Calculated properties

- Mo [Im-3m], Ru_Mo + C_i defect complex, 108-site supercell, 2.11 Å apart, sharing 4 host neighbours, C beside 5 Mo: r2SCAN meta-GGA excess relaxation volume of the pair over the two separated defects combined 0.2 Å^3, max. displacement of a matrix atom 0.38 angstrom, Ru Bader charge -0.54 e, minimum Ru-Mo distance 2.77 angstrom, distance of the ruthenium atom from its nominal lattice position 0.07 angstrom, C Bader charge -1.38 e
- gas-phase protolytic ligand exchange between ReCl5 and CH3CH(CH3)OH forming Re(CH3CH(CH3)O)Cl4 and HCl: ωB97X-D3(BJ) transition-state entropy relative to the separated reactants at 298 K and 1 bar for the triplet pathway -178.1 J/(mol K), ΔZPVE from separated reactants to the transition state on the triplet PES -9.8 kJ/mol
- the gas-phase ligand exchange Zr(CH3)F3 + Al(CH3)3 → Zr(CH3)2F2 + Al(CH3)2F: collision-limit rate theory on PBE0-D3(BJ)//ωB97X-D3(BJ) (remark: not checked against measurements; no saddle was found, and the real rate may be far lower; the pair may be trapped as a complex) log10 of the upper-bound bimolecular rate constant in cm³/(molecule·s) at 100 °C (high-pressure limit) -12.2, log10 of the upper-bound bimolecular rate constant in cm³/(molecule·s) at 200 °C (high-pressure limit) -11.4, log10 of the upper-bound bimolecular rate constant in cm³/(molecule·s) at 300 °C (high-pressure limit) -10.8, log10 of the upper-bound bimolecular rate constant in cm³/(molecule·s) at 400 °C (high-pressure limit) -10.4
- van der Waals heterobilayer of ZnBr2 (CdI2 structure) on SnS2, antiparallel, in AbC BaC stacking, sites lettered from the bottom, anions in capitals, strained to a common lattice: rev-vdW-DF2 (remark: not checked against measurements) calculated energy band gap 1.48 eV
- layered hexagonal phase of Al0.75Sc0.25N containing calcium at 8.33% and titanium at 8.33% of the cation sites, constrained to stay flat, stress-free, one quasi-random Al28Sc12Ti4Ca4N48 cell: DFT-LDA (remark: not checked against measurements) E − E_wz 35.8 meV per formula unit
- Cu [Fm-3m], randomly placed Mo atoms on Cu sites, 12.0 per 100 lattice sites, begun with parallel moments, atoms at rest, averaged over directions, two spin channels in parallel: LDA + Kubo-Greenwood on PBEsol geometries (remark: spin mixing could raise it; relaxed without spin) ρ_0 134 μΩ-cm, concentration-normalised residual resistivity of the defects 11 μΩ cm per % of sites
- β-Si3N4(0001) with 6.0 NH2 and 6.0 NH per nm², reaction N-SiI3* + NH3 → N-SiI2(NH2)* + HI (co-reactant's ligand exchange; following N-H* + SiI4 → N-SiI3* + HI; the grafted Si is bonded to one NH of the surface), 1.50 nm² cell: HSE06-D3(BJ)//r²SCAN+rVV10 with a ωB97M-V cluster correction (remark: r2SCAN+rVV10 missed its lab check on barriers) activation energy E_a measured from the adsorbed state 0.56 eV, E(TS) − E(separated reactants) 0.15 eV, reverse barrier from an intermediate 0.87 eV, overall barrier E_b (biggest climb from any state to a downstream state, up to and including desorption) 0.88 eV
- precursor complex in the gas-phase ligand metathesis of IrHF5 with AlH3 giving IrH2F4 and AlH2F, quartet: ωB97M-V//ωB97X-D3(BJ) (remark: not checked against measurements; strong spin-orbit coupling is left out) relative enthalpy at 298 K (vs. separated reactants) -305.2 kJ/mol
- monoclinic HfO2, zirconium–tantalum defect pair (ZrHf–TaHf), charge +1, atom: Ta with 7 O at 1.94 to 2.21 Å, part of the defect: r2SCAN meta-GGA Ta Bader charge q (ground state) 2.94 e
- palladium substituting for aluminum at the (211) twin boundary in θ-CuAl2, one solute atom per 0.74 nm²: DFT (PBEsol) (remark: not checked against measurements) segregation energy at the most stable site, relative to a substitutional site in bulk CuAl2 (negative = favorable segregation) -0.59 eV
- WN [Pm-3m], interstitial Re: PBEsol on r²SCAN geometries (remark: not checked against measurements; it pushes an atom of W off its site) Re defect formation energy (reference: elemental bulk Re) 1.17 eV
- single Ag adatom on monolayer h-BN under 3% of biaxial tension: r²SCAN+rVV10 distance to the closest N atom at the energetically most favorable site 2.65 angstrom, height above the topmost atom of the clean surface at the most stable adsorption site 2.64 angstrom, atoms-in-molecules (AIM) charge at the lowest-energy site -0.01 e, absolute Hirshfeld spin moment of the adatom at its most stable site 0.84 Bohr magnetons